Computed values

## aqueous [TaBr(OH)$_{4}$(H$_{2}$O)] complex, S = 0 state in an octahedral environment
B3LYP-D4/C-PCM with 12 explicit outer waters results
⟨d(Ta–Br)⟩: 2.933 angstrom
mean Ta–OH bond distance: 1.917 angstrom
average Ta–OH₂ bond length: 2.216 angstrom
number of solute–outer water hydrogen bonds with the solute as donor: 6
count of accepted hydrogen bonds from outer-sphere water: 4